Simulation summary

With PBEsol on rescaled r2SCAN geometries, we obtain for a freestanding 2.96-nm-thick (110)-oriented thin film of Al [Fm-3m] (21-atomic-layer film with current flowing along [001] at 300 K) (remark: not checked against measurements) a ballistic Landauer conductance per width of 48.6 G₀/nm, a ballistic conductance per unit area of 1.26 ×10¹⁵ S/m², a ballistic conductance per unit area normalised by its bulk value of 0.817 and a bulk-normalized conductivity (CRTA, same τ as bulk) of 0.705.

Calculations on the gas-phase dissociative electron attachment e⁻ + SiMe2(OMe) → SiMe2⁻ + OCH3 with B2GP-PLYP-D3(BJ)//ωB97X-D3(BJ) (remark: not checked against measurements) yield a thermodynamic energy threshold E_thr at 0 K of 3.41 eV.

With PBE0-D3(BJ)//ωB97X-D3(BJ), we obtain for the gas-phase dissociative ionization e⁻ + Rh(C5Me5)(CO)2 → Rh(C5Me5)(CO)⁺ + CO + 2 e⁻ (remark: not checked against measurements) a thermodynamic energy threshold E_thr at 0 K of 8.32 eV.

Calculations on Ti(OMe)4 adsorbed on Si(100)-(2×1), with one Cl on each dimer atom (non-dissociative adsorption, θ = 0.85 nm⁻²) with RPBE-D3//r2SCAN+rVV10 (remark: not checked against measurements; counts from the monomer, though the vapour can be largely dimers; at best metastable, as a reacted form is lower in r2SCAN+rVV10) yield an adsorption energy (negative if bound) of -0.46 eV.

Calculations on an ordered monolayer of the sulfonic acid C12H26O3S (R-SO3H → RSO3* + H*, R = dodecyl, H* on a surface anion) on clean (-111) surface of monoclinic HfO₂ (packing density 2.29 molecules/nm², 1 per supercell) with rev-vdW-DF2 (remark: this kind of calculation missed its lab check; such tilts were far too large) yield a polar angle of the tail axis measured from the substrate normal of 67 degrees.

Calculations on an In atom (bonded to 6 O; 3.82 Å from the defect) at interstitial H (charge -1; as H on metal; nearest metals In at 1.8 Å, In at 1.8 Å, In at 3.2 Å, In at 3.3 Å and In at 3.5 Å) in amorphous indium gallium zinc oxide with an atomic ratio of In:Ga:Zn = 10:1:1 with LAK on r2SCAN geometries (remark: such values missed their lab check, which had only other elements; a learned potential made the glass; usually not the lowest form at this charge; includes a lasting rearrangement of the glass) yield a quadrupole coupling constant C_Q of ¹¹⁵In of -275 MHz.

Calculations on bis(tert-butylimido)bis(dimethylamido)molybdenum adsorbed on a full inhibitor layer of butanal (bound by butanal → C4H7O* + ½ H2; 5.9 per nm²) on clean molybdenum (110) surface (lateral cell area 1.54 nm², under 10 Pa of gas) with transition-state theory on r2SCAN+rVV10 (remark: not checked against measurements; with estimated vibrations) yield a log10 of the equilibrium fractional coverage of the molecular (non-dissociated) precursor state at 250 °C, ignoring its reactions of -10.0.

Calculations on CH₂C(C)CH₂(a) → CH₂CC(a) + CH₂(a) on the ruthenium (10-11) surface with optB88-vdW//rev-vdW-DF2 (remark: the same calculation in rev-vdW-DF2 missed its lab check) yield an activation energy from the adsorbed reactant of 0.82 eV.

With LDA on PBEsol geometries, we obtain for a random distribution of interstitial oxygen in AlRu [Pm-3m] (c = 11.8/100 per lattice site) a Fermi-level DOS per atom of 0.53 states/(eV atom).

Calculations on the gas-phase dissociative electron attachment e⁻ + ZnH(SiMe3) → Zn(SiMe3)⁻ + H with ωB97M-V//ωB97X-D3(BJ) (remark: not checked against measurements) yield a thermodynamic energy threshold E_thr at 0 K of 2.38 eV.

Calculations on the gas-phase reaction SiH3(iPr) → SiH4 + propene with r2SCAN-D4//PBE0-D3(BJ) (remark: not checked against measurements) yield a ΔrH(298 K) of 111.2 kJ mol⁻¹.

With HSE06 + transition-state theory with a kT/h prefactor, we obtain for a regular Si-O bond near the interface of HfO2/SiO2 on Si0.75Ge0.25(001) strained to Si (0.5 Å into the amorphous SiO2 from interface 1, the upper (001) face of Si0.75Ge0.25 against SiO2, total charge 0, reaction: Si-O + NH3 → Si-NH2 + H-O) (remark: one path at one site in one model; may include a change elsewhere in the stack; the products have a lower arrangement; not checked against measurements) a decadic logarithm of the ZPVE-corrected rate constant of the reverse reaction in s⁻¹ at 125 °C of 6.7 and a decadic logarithm of the ZPVE-corrected rate constant of the reverse reaction in s⁻¹ at 400 °C of 9.5.

With B2GP-PLYP-D3(BJ)//ωB97X-D3(BJ), we obtain for the gas-phase dissociative ionization e⁻ + AlMe2(O2CH) → AlMe(O2CH) + CH3⁺ + 2 e⁻ (remark: not checked against measurements) a thermodynamic energy threshold E_thr at 0 K of 13.41 eV.

Calculations on a Ga atom (bonded to 5 O; 3.64 Å from the defect) at an O vacancy holding one H (charge -1; as H on metal; the missing O was bonded to 1 In and 3 Ga; nearest metals In at 2.0 Å, Ga at 2.1 Å, Ga at 2.2 Å, Ga at 2.4 Å and Ga at 3.2 Å) in amorphous In-Ga oxide (In:Ga = 1:2) with r²SCAN (remark: such values missed their lab check; a learned potential made the glass; metals trap two of the electrons, and in HSE06 such forms are almost never as stable as charge +1) yield a ⁷¹Ga quadrupole coupling constant (C_Q) of -18.2 MHz and an EFG asymmetry parameter η of 0.45.

Calculations on Si–N bond rupture upon H₃PO₄ attack on the silicon nitride model compound Si(NH₂)₂(OH)-N(SiH₃)₂ in aqueous media (3 additional explicit H₂O, etchant at 1 mol L⁻¹, associative reaction path) with ωB97M-V/SMD//B3LYP-D4 (remark: this method missed its lab check) yield a ΔG_PC relative to isolated reactants (T = 25 °C) of -24.5 kJ mol⁻¹.

Calculations on substitutional W on the Ga site (W_Ga) in CuAu-I AlGaAs₂ (chemically ordered alloy) with r²SCAN yield a W–As nearest-neighbour bond length for charge +1 of 2.47 Å and a magnitude of the W displacement from its lattice site for defect charge +1 of 0.03 Å.